We ran rev-vdW-DF2 on the reaction Mo((CH3)3CN)2(N(CH3)2)2* → Mo((CH3)3CN)2(CH3NCH2)(N(CH3)2)* + H* on Si-terminated tetragonal MoSi2(112) precovered with 3.6 I per nm² (1.65 nm² cell) (remark: this method missed its lab check on clean surfaces' barriers) and found that its activation barrier from the adsorbed reactant is 1.65 eV.
When the band of the rock of NH2 bonded to Si (mixed with the motion of the slab's own bonds; Si-N stretch of NH2 bonded to Si; the higher in wavenumber of 2 such; 5 modes per cell) at the reacting site before the step N-MoF5* + N2H4 → N-MoF4(NHNH2)* + HF (earlier: MoF6 binds at N-H and loses F as HF; one surface proton had also moved) on β-Si$_{3}$N$_{4}$(0001) functionalized with NH$_{2}$ at 6.0/nm² and NH at 6.0/nm² (1.5 nm² cell) is calculated with r2SCAN+rVV10 (remark: such values missed their lab check in r2SCAN+rVV10), the harmonic wavenumber of the band's lowest mode is 848 cm-1, the harmonic wavenumber of the band's highest mode is 913 cm-1, the harmonic wavenumber (as seen by a field normal to the surface) is 897 cm-1 and the harmonic wavenumber (as seen by a field parallel to the surface) is 868 cm-1.
When gaseous Sc(vinyl)3 (name: trivinylscandium) is calculated with ωB97X-D3(BJ), the zero-point energy is 3.337 eV.
We ran HSE06 hybrid DFT on a N–N defect pair (NO–NO) in sinoite (disilicon dinitride oxide) (charge +1, spin 1/2, about Cs symmetry, nucleus: N with 1 N at 1.37 Å and 2 Si at 1.84 Å, part of the defect, 1.37 Å from the atom with the most spin) and found that its isotropic ¹⁴N hyperfine coupling a is 17.8 MHz, its axial ¹⁴N hyperfine coupling b (A∥ = a + 2b) is 21.4 MHz, its quadrupole coupling eQVzz/h of ¹⁴N is 3.76 MHz, its field-gradient asymmetry η is 0.11, its net spin on the atom (in its Voronoi cell) is 0.401 electrons and its net s spin on the atom (in its PAW sphere) is 0.011 electrons.
We ran HSEsol on La on Hf's site next to Ti on Hf's site in HfSiO4 [I41/amd] (in its lowest form at each charge) (remark: the supercell may bias an open shell's anisotropy; not checked against measurements) and found that its lowest principal value of the elastic dipole (positive if it expands the crystal) (charge +1, Fermi level at the valence band top) is 14.1 eV, its middle principal value of the elastic dipole (positive if it expands the crystal) (charge +1, Fermi level at the valence band top) is 15.9 eV and its highest principal value of the elastic dipole (positive if it expands the crystal) (charge +1, Fermi level at the valence band top) is 26.1 eV.
We ran r2SCAN+rVV10//rev-vdW-DF2 on the reaction WH2Cp2(g) + 10 H2O(g) → W(s) + 10 CO(g) + 16 H2(g) (remark: this method missed its lab check, putting depositions too far uphill) and found that its electronic reaction energy is 17.10 eV, its reaction free energy with each gas at 1 bar (200 °C) is 4.34 eV, its reaction free energy with each gas at 1 bar (300 °C) is 2.36 eV and its reaction free energy with each gas at 1 bar (400 °C) is 0.35 eV.
We ran HSE06 on r2SCAN geometries on a Zn atom (neighbours O at 1.92, 1.95 and 1.96 Å; H at 1.57 Å; nearest metal Zn at 2.93 Å; 1.57 Å from the defect) at interstitial H (charge -1; as H on metal; nearest metals Zn at 1.6 Å, Zn at 1.7 Å, Zn at 2.8 Å, Zn at 3.1 Å and Zn at 3.2 Å) in Ga-Zn-O in the amorphous phase (Ga:Zn at. ratio 1:5) (remark: such values missed their lab check; a learned potential made the glass; usually not the lowest form at this charge; includes a lasting rearrangement of the glass) and found that its quadrupole coupling C_Q of ⁶⁷Zn is -15.0 MHz and its field-gradient asymmetry η is 0.37.
When Pt on Si's site next to interstitial F in diamond cubic Si [Fd-3m] (in its lowest form at each charge) is calculated with HSE06 hybrid DFT, the lowest principal value of the elastic dipole (positive if it expands the crystal) (charge -1, Fermi level at the valence band top) is -6.6 eV, the middle principal value of the elastic dipole (positive if it expands the crystal) (charge -1, Fermi level at the valence band top) is 0.4 eV and the highest principal value of the elastic dipole (positive if it expands the crystal) (charge -1, Fermi level at the valence band top) is 16.9 eV.
When the band of the bend of OH bonded to Mo (one mode per cell) at the reacting site after the step O-MoCl4* + H2O → O-MoCl3(OH)* + HCl (earlier: MoCl5 binds at O-H and loses Cl as HCl) on hydroxylated α-Al2O3(0001), with 15.3 bridging OH per nm² (1.4 nm² cell) is calculated with r2SCAN+rVV10 (remark: such values missed their lab check in r2SCAN+rVV10; the product may have lower forms), the harmonic wavenumber is 906 cm-1 and the harmonic wavenumber with D in place of H is 681 cm-1.
When Hg on Zr's site in monoclinic ZrO2 [P21/c] (charge -1, spin 1/2, about C1 symmetry, nucleus: O with 3 Zr at 2.15 to 2.25 Å and 1 Hg at 2.22 Å, 4.37 Å from the atom with the most spin) is calculated with DD-PBE0 on HSE06 geometries (remark: this charge is never the stable one), the isotropic ¹⁷O hyperfine coupling a is -26.3 MHz, the axial ¹⁷O hyperfine coupling b (A∥ = a + 2b) is -15.2 MHz, the quadrupole coupling eQVzz/h of ¹⁷O is -3.31 MHz and the net spin on the atom (in its Voronoi cell) is 0.091 electrons.
When an In atom (neighbours O at 2.06, 2.10, 2.16, 2.23 and 2.37 Å; nearest metal Zn at 3.14 Å; 4.61 Å from the defect) at an O vacancy (charge +1; the missing O was bonded to 2 In and 2 Zn; nearest metals Zn at 2.1 Å, In at 2.1 Å, Zn at 2.2 Å, In at 2.3 Å and Ga at 3.7 Å) in amorphous In-Ga-Zn oxide (In:Ga:Zn = 5:1:6) is calculated with r2SCAN meta-GGA (remark: not checked against measurements; a learned potential made the glass; the structure isn't a minimum in HSE06; it may ionize in a larger cell; this method's Ga and In couplings were 30 to 70% too small in two measured radicals; the isotropic part lacks core polarization; this form is never the stable one in HSE06), the isotropic ¹¹⁵In hyperfine coupling is 157 MHz, the principal ¹¹⁵In hyperfine value (smallest in size) is 155 MHz, the principal ¹¹⁵In hyperfine value (middle in size) is 155 MHz and the principal ¹¹⁵In hyperfine value (largest in size) is 160 MHz.
We ran r2SCAN+rVV10 on the reaction O-H* + Si2Cl6 → O-Si(SiCl3)Cl2* + HCl (first ligand exchange; SiCl3 = trichlorosilyl) on Si0.5Ge0.5(100), with OH on each dimer's Si and H on its Ge, on alternate sides of the row (1.22 nm² cell) (remark: one random arrangement of the alloy) and found that its length of the new Si-O bond in the product is 1.60 Å.
We ran HSE06-D3(BJ)//r2SCAN+rVV10 on the etch step (*O)3Si(OH) + HF(g) + H2O(g) → (*O)2SiF(OH) + *OH + H2O(g) (HF breaking the Si-O back bond, with H2O as the proton's relay) on α-quartz SiO2(10-10) with 7.6 vicinal silanols per nm² (1.31 nm² cell) and found that its calculated gap of the thin slab with its surface states (before the step) is 7.54 eV, its highest occupied level of the slab (before the step, relative to vacuum) is -9.41 eV, its lowest unoccupied level of the slab (before the step, relative to vacuum) is -1.87 eV, its calculated gap of the thin slab with its surface states (at the transition state) is 7.01 eV, its calculated gap of the thin slab with its surface states (after the step, with any gaseous product gone) is 7.40 eV and its highest occupied level of the slab (after the step, with any gaseous product gone, relative to vacuum) is -9.27 eV.
When a surface Cu atom (bonded to O, and to O of the adsorbate; 0.6 Å below the adsorbate-free surface's top heavy atom) beside reacted MeSO3H (split into CH3O3S (on Cu) and H (on O)) on bare Cu2O(111) (coverage 0.81 per nm²) is calculated with r2SCAN+rVV10 (remark: another termination may be more stable; the surface is metastable, as it has a lower form; includes a rearrangement of the slab; other products may be lower), the bond length Cu-O is 1.84 Å and the bond length Cu-O (to the adsorbate) is 1.86 Å.
When Bi_Ru substitutional defect in amorphous Ru$_{37}$Ta$_{37}$N$_{26}$ (mean over sites) is calculated with RPBE on r2SCAN geometries (remark: not checked against measurements; a learned potential made the glass; only 2 sites gave a value), the substitution energy (against bulk Bi and bulk Ru) is 1.86 eV.
We ran r2SCAN with semicore states on a Zn atom (bonded to 5 O at 1.96 to 2.20 Å) in amorphous phase of In-Ga-Zn-O with 2:1:2 cation stoichiometry (defect-free, quenched sample 7) (remark: such values missed their lab check; a learned potential made the glass) and found that its quadrupole coupling C_Q of ⁶⁷Zn is 10.8 MHz.
We ran rev-vdW-DF2 on the dissociation of adsorbed CH$_{3}$CH$_{2}$OH into adsorbed CH$_{3}$CH$_{2}$O and H on N(CH$_{3}$)$_{2}$-precovered Mo(110) (4.5 N(CH$_{3}$)$_{2}$ per nm²) (1.12 nm² cell) (remark: this method missed its lab check on clean surfaces' barriers; the layer rearranges into a higher form than its reference, and a lower one may exist; any barrier to entering the layer is left out) and found that its energy of the transition state relative to the gas-phase reactant is -0.06 eV.
We ran HSE06 hybrid DFT on Zn on In's site beside a vacancy of Se in free-standing monolayer InSe (remark: not checked against measurements) and found that its binding energy (positive if they attract) (between neutral defects) is 0.51 eV.
We ran r2SCAN meta-GGA on Ge on Al's site next to S on N's site in wurtzite AlN [P63mc] (charge 0) (remark: such values missed their lab check) and found that its initial-state N 1s binding-energy shift from the perfect crystal (mean over 2 atoms 2.3 Å from the defect's centre, the lower in value of 2 sorts there) is -0.27 eV, its initial-state N 1s binding-energy shift from the perfect crystal (one atom 2.3 Å from the defect's centre, the higher in value of 2 sorts there) is 0.13 eV, its initial-state N 1s binding-energy shift from the perfect crystal (one atom 4.1 Å from the defect's centre, the lower in value of 2 sorts there) is -0.27 eV, its initial-state N 1s binding-energy shift from the perfect crystal (mean over 2 atoms 4.1 Å from the defect's centre, the higher in value of 2 sorts there) is -0.09 eV, its initial-state N 1s binding-energy shift from the perfect crystal (one atom 4.4 Å from the defect's centre) is 0.22 eV and its initial-state N 1s binding-energy shift from the perfect crystal (one atom 5.6 Å from the defect's centre) is 0.27 eV.
When 2H-MoS2 (P63/mmc) with Ru on 4.17% of the Mo sites (7.7×10²⁰ cm⁻³) (bulk layered crystal, periodic array of neutral dopants, at the undoped r2SCAN+rVV10 lattice, site symmetry mm2, no spin-orbit coupling) is calculated with TASK on r2SCAN+rVV10 geometries (remark: not checked against measurements; another form is close in energy, and other methods may prefer it; the valence band edge is ill-defined), the calculated mean energy of the second-lowest impurity band in the gap (above the valence band edge) is 1.06 eV, the calculated bottom of the second-lowest impurity band in the gap (above the valence band edge) is 0.82 eV, the calculated top of the second-lowest impurity band in the gap (above the valence band edge) is 1.24 eV, the filling of the second-lowest impurity band in the gap is 0.0 %, the share on Ru of the second-lowest impurity band in the gap is 23 % and the share on Ru's neighbors of the second-lowest impurity band in the gap is 14 %.
When H diffusion along the (21-31) twin boundary in hcp Ru is calculated with DFT (PBEsol) (remark: the same calculation in r2SCAN missed its lab check), the segregation energy from its most stable site in bulk Ru (negative if bound) is -0.42 eV.
We ran binary-encounter-Bethe (BEB) theory on G0W0 levels//ωB97X-D3(BJ) on gaseous SiH2(OtBu) (name: (tert-butoxo)dihydridosilicon) (remark: not checked against measurements) and found that its total electron-impact ionization cross section at 10 eV is 0.280 Å², its total electron-impact ionization cross section at 12 eV is 0.690 Å², its total electron-impact ionization cross section at 15 eV is 2.25 Å², its total electron-impact ionization cross section at 20 eV is 6.15 Å², its total electron-impact ionization cross section at 30 eV is 11.8 Å² and its total electron-impact ionization cross section at 50 eV is 16.3 Å².
We ran r2SCAN meta-GGA on Al on Sn's site next to Zn on Sn's site in rutile SnO2 [P42/mnm] (in its lowest form at each charge) (remark: the pair may not be bound; not checked against measurements) and found that its lowest principal value of the elastic dipole (positive if it expands the crystal) (charge -3, Fermi level at the valence band top) is -10.3 eV, its middle principal value of the elastic dipole (positive if it expands the crystal) (charge -3, Fermi level at the valence band top) is -5.2 eV and its highest principal value of the elastic dipole (positive if it expands the crystal) (charge -3, Fermi level at the valence band top) is -3.1 eV.
We ran rev-vdW-DF2 on Ti in place of one Si atom in the top plane of the Si/Ti-terminated TiSi(210) surface (axes b < c < a) and found that its height of Ti above the clean surface's top atoms is 0.46 Å, its displacement of Ti from the lattice site is 0.46 Å, its distance from Ti to the nearest Si is 2.51 Å, its distance from Ti to the nearest Ti is 2.66 Å, its Bader charge of Ti is 0.01 e and its largest displacement of a host atom is 0.17 Å.
We ran CCSD(T)//ωB97X-D3(BJ) on the gas-phase reaction Ta(CH$_{3}$)Cl$_{2}$F$_{2}$ + HF → TaCl$_{2}$F$_{3}$ + CH$_{4}$ (remark: the same calculation in ωB97M-V missed its lab check on transition metals' reaction enthalpies) and found that its reaction enthalpy at 298 K is -157.2 kJ/mol.
We ran r2SCAN ΔSCF on r2SCAN+rVV10 geometries on a Cl atom (bonded to Mo) of intact adsorbed MoO2Cl2 on bare hexagonal La2O3(0001) (coverage 0.83 per nm²) (remark: not checked against measurements) and found that its initial-state part of the Cl 2p3/2 shift (relative to Cl bonded to Mo in gaseous MoO2Cl2) is -2.33 eV.
We ran r2SCAN meta-GGA on a Ga atom (with a share of the trapped electrons; neighbours O at 1.84, 1.87 and 1.90 Å; nearest metal Zn at 2.45 Å; 2.87 Å from the defect) at an O vacancy holding one H (charge -1; as H on metal; the missing O was bonded to 2 In and 2 Zn; nearest metals In at 2.2 Å, In at 2.3 Å, Zn at 2.4 Å, Ga at 2.9 Å and Zn at 3.0 Å) in amorphous phase of In-Ga-Zn-O with 2:1:3 cation stoichiometry (remark: a learned potential made the glass; it may ionize in a larger cell; metals trap two of the electrons, and in HSE06 such forms are almost never as stable as charge +1) and found that its gain of s electrons in the atom's sphere (relative to the same atom without the defect) is 0.10.
When one impact of a neutral 25 eV Kr atom on clean Cu(111) surface (incident along the normal, aimed at a point 0.1 Å from the highest Cu atom, on a line that passes 0.10 Å from Cu at the top and 1.36 Å from Cu 2.1 Å below the top, slab at 0 K, at the moment of the greatest force on the projectile) is calculated with r2SCAN molecular dynamics (remark: one trajectory, not a mean), the force on the projectile is 47.4 eV/Å, the distance from the projectile to the nearest Cu atom is 1.56 Å, the depth of the projectile (below the host's highest atom, negative above it) is -1.40 Å and the kinetic energy of the projectile is 8.16 eV.
When a free-standing 0.74 nm thick (10-11) film of VSi2 [P6222] (16 atomic layers, both faces Si-terminated and cut 0.60 Å above the next Si layer) is calculated with r2SCAN meta-GGA (remark: magnetic here, unlike the bulk, perhaps spuriously; functionals differ widely on its moments), the largest atomic magnetic moment is 0.53 μB, the lowest atomic magnetic moment (negative if opposed to the largest) is -0.02 μB and the net sum of the atomic magnetic moments (per 20-atom cell) is 1.50 μB.
When polar orthorhombic (Pca21) HfO2 with La on 3.12% of the cation sites and H on 1.56% of the anion sites (stress-free, one quasi-random Hf31LaO63H cell, uniform polarization reversal with the polar and spacer layers swapping roles) is calculated with DFT-LDA (remark: not checked against measurements; another path to the same state is lower), the switching barrier is 132.6 meV per formula unit.
When a wurtzite AlN(0001) film sandwiched between two Pt(111) electrodes under short-circuit boundary conditions (8 cation planes thick, fcc Pt strained to fit the film, abrupt single-domain model, with 1/3 N removed and 1/3 O added for each outermost cation at its top interface, polarized away from the top interface) is calculated with HSE06 band edges on the r2SCAN+rVV10 line-up (remark: this method missed its lab check; an electrode reconstructed), the electron barrier (interface that the polarization points away from) is 3.48 eV, the electron barrier (interface that the polarization points toward) is 3.61 eV, the hole barrier (interface that the polarization points away from) is 2.20 eV and the hole barrier (interface that the polarization points toward) is 2.07 eV.
We ran HSE06 hybrid DFT on a Si vacancy (VSi) in zirconium(IV) silicate [I4$_{1}$/amd, tetragonal] (charge 0, spin 1, about C1 symmetry, nucleus: O with 1 O at 1.20 Å and 2 Zr at 2.46 to 2.68 Å, 1.2 Å from the atom with the most spin) (remark: a lower, rearranged state exists; the state is in doubt) and found that its principal ¹⁷O hyperfine value (smallest in size) is 42.0 MHz, its principal ¹⁷O hyperfine value (middle in size) is -67.4 MHz, its principal ¹⁷O hyperfine value (largest in size) is -76.8 MHz and its core-polarization part of the isotropic ¹⁷O hyperfine coupling is 61.1 MHz.